Computed values

Calculations on tetragonal Co2Fe5NiPd2 in P4/mmm, tetragonal with r2SCAN yield an average DOS within approximately ±0.4 eV of the Fermi level of 0.625 states/eV per atom, a spin polarisation near the Fermi level of -60.49 % and a maximum local spin moment of 3.222 Bohr magnetons.
Calculations on a neutral Eu vacancy in EuZn in P4/mmm (32-atom cell) with PBEsol yield an average DOS within approximately ±0.4 eV of the Fermi level of 2.634 states/eV per atom, a spin polarisation near the Fermi level of 3.37 %, a total magnetic moment per cell of 6.947 Bohr magnetons and a maximum local spin moment of 6.824 Bohr magnetons.
With optPBE-vdW, we obtain for a neutral Sc_{i} center in tetragonal Ag3Ca2Sc in P4/mmm, tetragonal (24-atom simulation cell) an average DOS within approximately ±0.4 eV of the Fermi level of 0.781 states/eV per atom.
Calculations on a W_{Sc} center in tetragonal Pt2RhSc in P4/mmm, tetragonal (on 1 of 8 sublattice sites) with HSE06 yield an average DOS within approximately ±0.4 eV of the Fermi level of 0.536 states/eV per atom.
With MS-B86bl, we obtain for WRuGe2 in Fm-3m an average DOS within approximately ±0.4 eV of the Fermi level of 1.081 states/eV per atom.
Calculations on a Zn_{Au} center (site 3 of 4) in trigonal Au4Ga3Sb3 in P3m1, trigonal (on 1 of 12 sublattice sites) with r2SCAN+SOC yield an average DOS within approximately ±0.4 eV of the Fermi level of 0.348 states/eV per atom.
Calculations on a S_{P} center in tetragonal La2P2Pd5 in P4/mmm, tetragonal (on 1 of 8 sublattice sites) with HSE06 yield an average DOS within approximately ±0.4 eV of the Fermi level of 0.230 states/eV per atom.
Calculations on a neutral Ge interstitial in Hf3Ti2Ge3 in P63/mcm (32-atom cell) with v2-sregTM yield an average DOS within approximately ±0.4 eV of the Fermi level of 0.533 states/eV per atom.
Calculations on a neutral As vacancy in TiRh5As in P4/mmm (28-atom cell) with PBEsol yield an average DOS within approximately ±0.4 eV of the Fermi level of 0.941 states/eV per atom.
Calculations on a Se_{S} center in trigonal HfS2SnTe2 in P-3m1, trigonal (on 1 of 8 sublattice sites) with optB88-vdW yield an average DOS within approximately ±0.4 eV of the Fermi level of 0.210 states/eV per atom.
With AM05, we obtain for a Hg_{Ag} center in cubic Ag3AsO4 in P-43n, cubic (8.33% Hg doping) an average DOS within approximately ±0.4 eV of the Fermi level of 0.073 states/eV per atom.
Calculations on a Cl_{Se} center in monoclinic CuS2SeY4 in P2/m, monoclinic (on 1 of 4 sublattice sites) with PBEsol yield an average DOS within approximately ±0.4 eV of the Fermi level of 0.521 states/eV per atom.
With HSE06, we obtain for CaMg6Y in P4/mmm an average DOS within approximately ±0.4 eV of the Fermi level of 0.559 states/eV per atom.
Calculations on a neutral Cu vacancy in AgCu2GaS4 in Pmn21 (32-atom cell) with HSE06 yield an average DOS within approximately ±0.4 eV of the Fermi level of 0.567 states/eV per atom.
Calculations on an Al_{Si} center (next to 1 C) in monoclinic CGe3Si in Cm, monoclinic (7.14% Al doping) with r2SCAN+D3(BJ)-ATM yield an average DOS within approximately ±0.4 eV of the Fermi level of 0.058 states/eV per atom.
With r2SCAN, we obtain for Sc substituting for Ti (site 1 of 3) in Ti5Ge in C2/m (1 in 30) an average DOS within approximately ±0.4 eV of the Fermi level of 1.127 states/eV per atom.